First-principles data

compound & case & theory & remark & distance from the attacked Al to the leaving O [Å] & distance from the attacked Al to the molecule's attacking H [Å] & distance from the molecule's attacking H to the transferred H [Å] & distance from the leaving O to the transferred H [Å] \\
\hline
amorphous LaAlO3 & reaction Al-O + H2 → Al-H + H-O of one molecule with one Al-O bond, at one 1.78 Å bond picked for a low transition state, with the attacked Al bonded to 4 O, and the leaving O to 3 Al and 1 La at angles of 91°, 92° and 175° to the bond, in the product & r2SCAN+rVV10 & a learned potential made the glass; other bonds change too; the attacked bond doesn't fully break & 2.01 & 1.67 & 1.84 & 0.98 \\